Calculated properties

TiNbC2 (P-6m2) was studied in r2SCAN+SOC, where its density of electronic states g(E) within roughly 0.2 eV on either side of the Fermi level equals 0.281 states/eV per atom and its ⟨vF⟩ equals 6.072 10⁵ m/s.